Computed values

optB88-vdW//rev-vdW-DF2 run on Ru(tmm)(CO)2 adsorbed on Ru(0001), tmm: trimethylenemethane (remark: the same calculation in rev-vdW-DF2 missed its lab check) finished: formation energy w.r.t. Ru(s) + CH4(g) + H2O(g) + H2(g) = 5.22 eV
r²SCAN+rVV10 run on hydroxylated monoclinic HfO2(001) with 7.6 μ-OH per nm², after adsorbing 3.8 HF/nm², 1.05 nm^2 surface supercell (remark: from a provisional projection) finished: mean ICOHP per F–Hf bond, added F with 1 Hf neighbours = -5.84 eV, average F–Hf ICOBI of added F atoms coordinated to 1 Hf = 0.65
LAK on r²SCAN geometries run on a-InGaZnO (In:Ga:Zn = 1:2:1), O atom (bonded to 1 In, 1 Ga and 1 Zn; 2.69 Å from the defect) at an O vacancy (charge +2; the missing O was bonded to 3 In; nearest metals In at 2.3 Å, In at 2.5 Å, In at 2.7 Å, Ga at 3.3 Å and Ga at 3.9 Å) (remark: such values missed their lab check; a learned potential made the glass) finished: ¹⁷O C_Q = 5.27 MHz
rev-vdW-DF2 run on adlayer of atomic F on Al-terminated γ-TiAl(110), cell cross-section 1.37 nm^2 (remark: the surface itself rearranges; may be far too high, as forms that rebuild the surface were set aside) finished: work function at a coverage of 23.4 per nm² = 5.15 eV, average QTAIM (Bader) charge per adsorbate at 23.4 nm⁻² = -0.89 e
PBEsol (partly with r²SCAN force constants) + T-matrix and Boltzmann transport run on cubic BAs (space group F-43m), interstitial Ta, charge +1, no free-carrier scattering, 1e20 defects/cm³ (remark: the same calculation in r2SCAN missed its lab check on dopants that give free carriers; from a small supercell, whose images affect the defect strongly) finished: thermal conductivity (lattice part, 200 K) = 86.3 W m-1 K-1, thermal conductivity (lattice part, 400 K) = 58.1 W m-1 K-1, thermal conductivity (lattice part, 600 K) = 47.6 W m-1 K-1
r²SCAN+rVV10 run on a free-standing (100) film of 7 cation layers cut from monoclinic (P21/c) ZrO2, bare (remark: not checked against measurements) finished: interlayer spacing between cation layers 1 and 2 (numbered from the surface with the higher vacuum level) = 2.215 angstrom, interlayer spacing between cation layers 2 and 3 (numbered from the surface with the higher vacuum level) = 2.809 angstrom, interlayer spacing between cation layers 3 and 4 (numbered from the surface with the higher vacuum level) = 2.258 angstrom, interlayer spacing between cation layers 4 and 5 (numbered from the surface with the higher vacuum level) = 2.802 angstrom, interlayer spacing between cation layers 5 and 6 (numbered from the surface with the higher vacuum level) = 2.232 angstrom, interlayer spacing between cation layers 6 and 7 (numbered from the surface with the higher vacuum level) = 2.755 angstrom
PBEsol run on zinc blende AlN with Si on 12.5% of the cation sites and compensating vacancies on 4.17% of the cation sites, stress-free, one quasi-random Al40Si6N48 cell (remark: not checked against measurements) finished: cell parameter a = 4.352 angstrom
HSE06 + transition-state theory with a kT/h prefactor run on O vacancy near the amorphous HfO2/amorphous InGaZnO4 interface, 2.4 Å into the amorphous InGaZnO4 from interface 1, total charge +2, reaction: H in the O vacancy + H on a nearby anion → the vacancy + H2 (remark: one path at one site in one model; not checked against measurements) finished: log10 of the forward rate constant (s⁻¹) from the ZPE-corrected barrier at 125 °C = 1.8, log10 of the forward rate constant (s⁻¹) from the ZPE-corrected barrier at 400 °C = 6.6, log10(k_reverse [s⁻¹]) at 125 °C, incl. ZPE = 5.8, log10(k_reverse [s⁻¹]) at 400 °C, incl. ZPE = 8.9
harmonic transition-state theory on r²SCAN+rVV10//rev-vdW-DF2 run on the reaction Ru(Cp)* → Ru(cyclo[CCHCHCHCH])* + H* on Ru/Si-terminated CsCl-type RuSi(110) (remark: the same calculation in rev-vdW-DF2 missed its lab check on barriers) finished: 200 °C forward rate constant, log10(k/s⁻¹) = -2.8, 300 °C forward rate constant, log10(k/s⁻¹) = -0.2, 400 °C forward rate constant, log10(k/s⁻¹) = 1.6, lg(k_rev/s⁻¹) at 300 °C, site-normalised, unit coverages = 5.9
LDA run on wurtzite GaN with 45.8% Sc on the cation sublattice, zero stress, one Ga26Sc22N48 special quasirandom structure (SQS) (remark: the same calculation in HSE06 missed its lab check) finished: calculated band gap (counting any defect levels) = 2.82 eV
transition-state theory with Eckart tunneling on ωB97M-V//ωB97X-D3(BJ) run on gas-phase reaction WF6 + SiH3OSiOSiH3 → W(SiF(OSiH3)2)F5, second reactant: a molecular model of a twofold Si, which is a silylene; surface modeled: silica (remark: not checked against measurements) finished: log10 k at 100 °C (high-pressure limit, k in cm³ molecule⁻¹ s⁻¹) = -16.4, log10 k at 200 °C (high-pressure limit, k in cm³ molecule⁻¹ s⁻¹) = -16.1, log10 k at 300 °C (high-pressure limit, k in cm³ molecule⁻¹ s⁻¹) = -16.0, log10 k at 400 °C (high-pressure limit, k in cm³ molecule⁻¹ s⁻¹) = -15.8
LAK on r²SCAN geometries run on amorphous Ga-Zn oxide (Ga:Zn = 1:1), Ga atom (neighbours O at 1.82, 1.85 and 1.94 Å; H at 1.64 Å; nearest metal Ga at 2.92 Å; 1.64 Å from the defect) at an O vacancy holding one H (charge 0; as H on metal; the missing O was bonded to 2 Ga and 1 Zn; nearest metals Ga at 1.8 Å, Zn at 2.0 Å, Ga at 2.9 Å, Zn at 3.0 Å and Zn at 3.1 Å) (remark: not checked against measurements; a learned potential made the glass; the isotropic part lacks core polarization; this form is never the stable one in HSE06) finished: ⁶⁹Ga Fermi-contact hyperfine constant = 112 MHz, smallest-magnitude principal value of the ⁶⁹Ga hyperfine tensor = 105 MHz, intermediate-magnitude principal value of the ⁶⁹Ga hyperfine tensor = 106 MHz, largest-magnitude principal value of the ⁶⁹Ga hyperfine tensor = 126 MHz
r²SCAN with HSE06 band edges run on ordered Ge0.25Si0.75 (space group P-4m2), Sb on the Si site (Sb_Si), ordered alloy, 2g site coordinated by 2 Si and 2 Ge, mean distance 2.38 Å (remark: a further charge may be stable; this method missed its lab check) finished: most positive stable charge = 1 e, minimum stable charge state = 0.00 e
ωB97M-V/C-PCM//B3LYP-D4 run on Ge-H bond breaking in GeF3-H (etch species: HF2⁻, solvent: water), 3 additional explicit H₂O, etchant at 1 mol L⁻¹, associative reaction path (remark: this method missed its lab check; no saddle was found, so a constrained structure stands in for it; in ωB97M-V/SMD it lies below a neighboring minimum, so is no barrier from that side) finished: G_rel of the 1st TS (forming Ge–F bond, 25 °C, zero at separated reactants) = 35.0 kJ/mol
scalar-relativistic Hartree-Fock run on In–Bi pair (neutral atoms, isolated), lowest state found, impact parameter b = 0, vs. E_cm (remark: not checked against measurements; lacks spin-orbit coupling, which matters here) finished: distance of closest approach r_0 at E = 1 eV = 2.391 angstrom, distance of closest approach r_0 at E = 3 eV = 2.176 angstrom, distance of closest approach r_0 at E = 10 eV = 1.883 angstrom, distance of closest approach r_0 at E = 30 eV = 1.593 angstrom, distance of closest approach r_0 at E = 100 eV = 1.297 angstrom
HSE06 run on zincite (ZnO), Mn on the Zn site (Mn_Zn) (remark: less sure for a partly filled d or f shell; a charge may not be stable; the host's gap may be too narrow; this method missed its lab check) finished: (+2/+1) defect level above the top of the valence band = 0.19 eV, (+2/+1) defect level below the bottom of the conduction band = 2.35 eV